First-principles data

Q: What does LAK ΔSCF on r²SCAN geometries give for an O atom (neighbours Zn at 1.91 Å (which has 4 O), Zn at 2.05 Å (5 O), In at 2.16 Å (5 O), In at 2.42 Å (5 O); 2.99 Å from the defect) at an O vacancy holding two H (charge 0; as two H on metals; the missing O was bonded to 2 In and 2 Zn; nearest metals Zn at 1.8 Å, In at 2.2 Å, In at 2.4 Å, Zn at 2.6 Å and Ga at 3.3 Å) in amorphous 1:1:2 indium-gallium-zinc oxide (remark: not checked against measurements; a learned potential made the glass)?
A: The XPS chemical shift ΔE$_b$ of the O 1s level relative to its mean in the defect-free film is -0.67 eV.

Q: What does HSE06 ΔSCF on r²SCAN+rVV10 geometries give for an O atom (bonded to Ru, and to O and Hf of the surface) of intact adsorbed RuO4 on bare (001) surface of monoclinic HfO$_2$ (surface concentration Γ = 0.95 nm⁻²) (remark: not checked against measurements; the surface is metastable, as it has a lower form; a bond of the surface opens; less sure, as electrons probably drifted into a level that the hole pulls down)?
A: The O 1s binding energy shift relative to O bonded to Ru in gas-phase RuO$_4$ is -0.20 eV.

Q: What does PBEsol ΔSCF on r²SCAN geometries give for an O atom (bonded to 3 Hf at 2.08 to 2.16 Å and 1 Ti at 2.23 Å; 2.9 Å from the defect's centre; 2.2 Å into the monoclinic HfO2(010) from the electrode's outer plane) at an O vacancy (2.2 Å into the monoclinic HfO2(010) from the electrode's outer plane) in a stack of TiN(001)/monoclinic HfO$_2$(010)/TiN(001) capacitor (remark: atoms' shifts narrowly missed their lab check; one small model of the interface; the stack has a lower, rebuilt form; the shift's zero is unsure by a few tenths of an eV)?
A: The oxygen 1s core-electron binding energy relative to its average between 3 and 5.5 Å from the metal in defect-free monoclinic HfO$_2$(010) is 0.29 eV, the O 1s binding energy shift due to initial-state effects, taking as reference the mean line 3 to 5.5 Å from the metal in the defect-free monoclinic HfO$_2$(010) film is 0.57 eV and the final-state binding-energy shift ΔE$_{final}$ of O 1s w.r.t. the site average in pristine m-HfO$_2$(010) at a distance of 3 to 5.5 Å from the metal is -0.28 eV.

Q: What does r²SCAN ΔSCF give for an O atom (neighbours Ga at 1.87 Å (which has 5 O), Zn at 1.90 Å (3 O), Ga at 1.92 Å (6 O)) in a-Ga-Zn-O (cation ratio Ga:Zn = 5:1) (non-defective cell, melt-quench realization 4) (remark: not checked against measurements; a learned potential made the glass)?
A: The XPS chemical shift ΔE$_b$ of the O 1s level relative to its mean in the defect-free film is -0.31 eV.

Task: estimate the r²SCAN ΔSCF on r²SCAN+rVV10 geometries result for an O atom (in ClMoO2; bonded to Mo, and to Si of the surface; one of 2 alike) of reacted MoO2Cl2 (split into ClMoO2 (on Si) and Cl (on Si)) on Si(100)-p(2×2) (clean, buckled dimers) (surface concentration Γ = 0.85 nm⁻²) (remark: not checked against measurements; other products may be lower).
Answer: O 1s binding energy shift relative to O bonded to Mo in gas-phase MoO$_2$Cl$_2$ -2.69 eV, O 1s BE shift, initial-state part (reference: O bonded to Mo in gas-phase MoO$_2$Cl$_2$) -0.85 eV and final-state contribution to the O 1s core-level shift relative to O bonded to Mo in gas-phase MoO$_2$Cl$_2$ -1.84 eV

Q: What does PBEsol ΔSCF on HSE06 geometries give for an O atom (bonded to 2 Si at 1.59 to 1.65 Å with an angle of 168°; 3.1 Å from the defect's centre; 1.0 Å into the Si from the interface) at a Si dangling bond (backed by three Si, a model of the Pb1 centre) with added O (charge +1; 0.8 Å into the Si from the interface) in a stack of SiO$_2$ film on the Si(001) substrate (remark: atoms' shifts narrowly missed their lab check; one small model of the interface; the defect has rebonded away from its first site; a final state kept from drawing electrons into an empty level)?
A: The O 1s BE shift vs. the same atom without the defect is 0.54 eV, the O 1s ΔBE, initial-state part (with defect minus without, same atom) is 0.63 eV and the final-state (screening) contribution to the O 1s binding energy shift relative to the same atom in the defect-free structure is -0.09 eV.

Q: What does HSE06 ΔSCF on r²SCAN geometries give for an O atom (neighbours Ga at 1.90 Å (which has 4 O), In at 2.08 Å (5 O), In at 2.19 Å (6 O); 2.47 Å from the defect) at interstitial H (charge -1; as H on metal; nearest metals Zn at 1.6 Å, Ga at 1.8 Å, In at 3.1 Å, In at 3.3 Å and In at 3.3 Å) in amorphous 3:1:1 indium-gallium-zinc oxide (remark: not checked against measurements; a learned potential made the glass; usually not the lowest form at this charge; without the cell's charged background, about 0.2 eV higher per unit of positive charge)?
A: The XPS chemical shift ΔE$_b$ of the O 1s level relative to its mean in the defect-free film is -0.64 eV.

Q: What does PBEsol ΔSCF on r²SCAN geometries give for a substitutional Te impurity at the O site in monoclinic zirconia (charge +2, on the O site with 3 Zr at 2.05 to 2.16 Å, atom: O with 3 Zr at 2.14 to 2.30 Å and 1 Te at 2.20 Å, 2.2 Å from the defect) (remark: such values missed their lab check)?
A: The O 1s XPS chemical shift vs. the equivalent site in the defect-free crystal is 0.72 eV and the O 1s BE shift referenced to the mean over O sites in the pristine host is 0.49 eV.

Task: estimate the PBEsol ΔSCF on r²SCAN geometries result for the Al-Mg pair ($\mathrm{Al_{Ti}}$–$\mathrm{Mg_{Ti}}$) in rutile (titanium dioxide) (charge -3, atom: O with 1 Ti at 1.79 Å, 1 Al at 1.87 Å and 1 Mg at 2.03 Å, 1.9 Å from the defect) (remark: such values missed their lab check).
Answer: O 1s binding energy shift with respect to the pristine bulk -0.15 eV

Q: What does r²SCAN ΔSCF give for the Zn-Zr pair ($\mathrm{Zn_{In}}$–$\mathrm{Zr_{In}}$) in bixbyite indium oxide (charge 0, on the In site with 6 O at 2.18 Å and the In site with 6 O at 2.13 to 2.23 Å, atom: O with 2 In at 2.13 to 2.19 Å, 1 Zr at 2.14 Å and 1 Zn at 2.24 Å, 2.1 Å from the defect) (remark: such values missed their lab check)?
A: The O 1s binding energy shift with respect to the pristine bulk is -0.14 eV, the initial-state component of the oxygen 1s XPS chemical shift, referenced to the defect-free host is -0.21 eV and the core-hole screening component of the oxygen 1s XPS chemical shift vs. the defect-free crystal is 0.07 eV.

Q: What does HSE06 ΔSCF give for an O atom (bonded to 2 Ga at 1.87 to 1.89 Å and 1 Ti at 2.12 Å; bonded to the added Ti; 4.1 Å into the amorphous InGa3Zn2O8 from the interface) at Ti on Ga's site with added H (charge +2; 2.7 Å into the amorphous InGa3Zn2O8 from the interface) in a stack of bilayer of a-HfO$_2$ on top of a-InGa$_3$Zn$_2$O$_8$ (remark: atoms' shifts narrowly missed their lab check; one small model of the interface; includes a wider rearrangement of the stack)?
A: The O 1s BE shift vs. the same atom without the defect is -0.82 eV.

Task: estimate the HSE06 ΔSCF on r²SCAN geometries result for an O atom (neighbours Ga at 1.92 Å (which has 5 O), Ga at 1.94 Å (5 O), In at 2.11 Å (5 O), Ga at 2.18 Å (5 O); 2.43 Å from the defect) at an O vacancy holding two H (charge 0; as two H on metals; the missing O was bonded to 1 In and 2 Ga; nearest metals Ga at 2.0 Å, In at 2.0 Å, Ga at 2.4 Å, Ga at 3.0 Å and Ga at 3.2 Å) in amorphous In-Ga oxide (In:Ga = 1:5) (remark: not checked against measurements; a learned potential made the glass).
Answer: XPS chemical shift ΔE$_b$ of the O 1s level relative to its mean in the defect-free film -0.37 eV